Simulation summary

| Compound | Symmetry | experiment | Theory | Result |
|---|---|---|---|---|
| tetragonal KNaS | P4/nmm | - | r²SCAN | magnetic moment 0.00 μB per atom |
| rhombohedral SrZrAs2 | R-3m | - | HSE06 | calculated E_g 0.00 eV |
| orthorhombic caesium copper trichloride | Pbcn | CsCuCl3 (phase not stated): ordered moment 0.58 μB (for Cu, 4.2 K, neutron diffraction) | PBE | largest atomic magnetic moment 0.51 Bohr magnetons; magnetisation μ_0M 0.00 T; energy advantage of parallel spin alignment over the best alternative arrangement -3 meV per magnetic atom |
| tetragonal BaAl2Te4 | P4/nbm | - | r²SCAN | E_form -1.08 eV atom⁻¹ |
| cubic KCoCl3 | Pm-3m | - | r²SCAN+U | largest atomic magnetic moment 2.64 Bohr magnetons; magnetisation μ_0M 0.00 T; energy advantage of parallel spin alignment over the best alternative arrangement -85 meV per magnetic atom |
| hexagonal Cs2KAs | P63/mmc | - | a fit to the RPA's screening (on r²SCAN's bands) | screening parameter 1.04 Å⁻¹ |
| Ag6W4S11 | P21/m | - | r²SCAN | magnetic moment 0.00 μB per atom |
| tetragonal YCo2H4 | I41/a | - | r²SCAN | E_form -0.23 eV atom⁻¹ |